K2Na2PoTe [P4mm], 1 + 1 superlattice
functional: PET-MAD-S 1.6 (machine-learned potential)
volume: 35.6 Å^3/atom

PbSnSe2, sheet, two layers, parallel, Pb over Sn
functional: r²SCAN
density of states within about 0.2 eV of the Fermi energy: 0.288 states/eV per atom